Calculated properties

| Crystal | System | Method | Remark | Result |
|---|---|---|---|---|
| amorphous Al₂O₃ with a surface OH density of 7.2 nm⁻² | surface O atom (bonded to H and Al, and to B of the adsorbate; 0.2 Å below the adsorbate-free surface's top heavy atom) beside intact adsorbed BF3, 0.90 nm⁻² coverage | r2SCAN+rVV10 | one small patch, and a learned potential made the glass; the surface is metastable, as it has a lower form; a bond of the surface opens | bond length O-H 0.96 Å; bond length O-Al 1.85 Å; bond length O-B (to the adsorbate) 1.53 Å |
| Zr–Pd pair (neutral atoms, isolated) | lowest electronic state found, relative to the separated-atom limit | scalar-relativistic CCSD(T) | not checked against measurements | interaction energy (1.5 Å apart) 14.69 eV; interaction energy (1.6 Å apart) 7.606 eV; interaction energy (1.8 Å apart) 0.442 eV; interaction energy (2 Å apart) -2.175 eV |